PET-OMAD-S+D3(BJ) (machine-learned potential) predicts that tetragonal ScAlN2 (scandium aluminum nitride) (space group P4/mmm) has a Debye temperature from elastic wave velocities of 1031 K.